First-principles data

The band of the N-H stretch of hydrogen-bonded NH bonded to three Al (one mode per cell) at the reacting site after the step N-H* + Hf(NEtMe)4 → N-Hf(NEtMe)3* + HNEtMe on (10-10) surface of AlN with one NH2 group bonded to each outermost aluminum and one hydrogen atom to each outermost nitrogen (0.9 nm² supercell) was studied in r2SCAN+rVV10 (remark: not checked against measurements; noisy force constants; the product may have lower forms), where its IR intensity per cell with the field normal to the surface equals 21 km/mol.